Simulation summary

## ZnGaInO₄ (P2/m), Li_{Zn}–Sn_{Ga}, ordered cations, spin moment of 1 μB in the +1 charge state and 0 μB in the 0 charge state
DD-r²SCAN results
remark: from an extrapolated curve; such values missed their lab check
relaxation energy in charge state +1, from the equilibrium geometry of charge state 0: 1.07 eV
Huang-Rhys parameter for charge state +1, from the relaxed geometry of charge state 0: 32

## hexagonal La2O3 (P-3m1), Co on La's site, net spin 4 μB at charge 0 and 3 μB at charge -1
DD-r²SCAN results
remark: such values missed their lab check
relaxation energy in charge state 0, from the equilibrium geometry of charge state -1: 1.34 eV
Huang-Rhys parameter for charge state 0, from the relaxed geometry of charge state -1: 29
effective harmonic phonon energy of the q = 0 potential energy curve in the 0/-1 configuration coordinate diagram: 43 meV
relaxation energy in charge state -1, from the equilibrium geometry of charge state 0: 1.32 eV
Huang-Rhys parameter for charge state -1, from the relaxed geometry of charge state 0: 32
effective harmonic phonon energy of the q = -1 potential energy curve in the 0/-1 configuration coordinate diagram: 38 meV

## monoclinic HfO₂, Ca_{Hf}–Hᵢ, total magnetization (μB): 0 for q = +1, 1 for q = 0, metastable minimum for q = 0
DFT-HSE06 results
remark: one charge is never the lowest (negative U); such values missed their lab check
relaxation energy in charge state 0, from the equilibrium geometry of charge state +1: 4.30 eV

## alpha-GaN, Si_{Ga}–V_{Ga}, net magnetization 1 μB (q = +1), 2 μB (q = 0)
DD-r²SCAN results
remark: the spin is unsure; may be a broken-symmetry spin state; such values missed their lab check
relaxation energy in charge state +1, from the equilibrium geometry of charge state 0: 0.64 eV
Huang-Rhys parameter for charge state +1, from the relaxed geometry of charge state 0: 16
effective harmonic phonon energy of the q = +1 potential energy curve in the +1/0 configuration coordinate diagram: 36 meV
relaxation energy in charge state 0, from the equilibrium geometry of charge state +1: 0.56 eV
Huang-Rhys parameter for charge state 0, from the relaxed geometry of charge state +1: 13
effective harmonic phonon energy of the q = 0 potential energy curve in the +1/0 configuration coordinate diagram: 36 meV

## BN (F-43m), Ti on B's site, net spin 0 μB at charge +1 and 1 μB at charge 0
DFT-r2SCAN results
remark: such values missed their lab check
relaxation energy in charge state +1, from the equilibrium geometry of charge state 0: 0.49 eV
Huang-Rhys parameter for charge state +1, from the relaxed geometry of charge state 0: 4.0
effective harmonic phonon energy of the q = +1 potential energy curve in the +1/0 configuration coordinate diagram: 108 meV
relaxation energy in charge state 0, from the equilibrium geometry of charge state +1: 0.50 eV
Huang-Rhys parameter for charge state 0, from the relaxed geometry of charge state +1: 4.1
effective harmonic phonon energy of the q = 0 potential energy curve in the +1/0 configuration coordinate diagram: 111 meV

## tetragonal TiSrO₃ (I4/mcm), Mn_{Ti}, net magnetization 4 μB (q = -1), 5 μB (q = -2)
DFT-r2SCAN results
remark: one charge would lose its carrier to a band; depends on the cell's size; may include a distortion of the host itself; from an extrapolated curve; such values missed their lab check
relaxation energy in charge state -2, from the equilibrium geometry of charge state -1: 1.01 eV
Huang-Rhys parameter for charge state -2, from the relaxed geometry of charge state -1: 46

## Si₂N₂O (Cmc2₁), Co_{Si}, net magnetization 5 μB (q = 0), 4 μB (q = -1)
DD-r²SCAN results
remark: such values missed their lab check
relaxation energy in charge state 0, from the equilibrium geometry of charge state -1: 0.74 eV
Huang-Rhys parameter for charge state 0, from the relaxed geometry of charge state -1: 11
effective harmonic phonon energy of the q = 0 potential energy curve in the 0/-1 configuration coordinate diagram: 56 meV
relaxation energy in charge state -1, from the equilibrium geometry of charge state 0: 0.75 eV
Huang-Rhys parameter for charge state -1, from the relaxed geometry of charge state 0: 11
effective harmonic phonon energy of the q = -1 potential energy curve in the 0/-1 configuration coordinate diagram: 56 meV

## beta-Ga₂O₃ (C2/m), S_{O}–Hᵢ, at the O site with 3 Ga neighbors (average distance 1.91 Å), spin moment 1 μB in the +2 charge state and 0 μB in the +1 charge state
DFT-HSE06 results
remark: one charge is never the lowest (negative U); the pair isn't bound at some charges; such values missed their lab check
relaxation energy in charge state +2, from the equilibrium geometry of charge state +1: 0.90 eV
Huang-Rhys parameter for charge state +2, from the relaxed geometry of charge state +1: 25
effective harmonic phonon energy of the q = +2 potential energy curve in the +2/+1 configuration coordinate diagram: 29 meV
relaxation energy in charge state +1, from the equilibrium geometry of charge state +2: 1.20 eV
Huang-Rhys parameter for charge state +1, from the relaxed geometry of charge state +2: 30
effective harmonic phonon energy of the q = +1 potential energy curve in the +2/+1 configuration coordinate diagram: 34 meV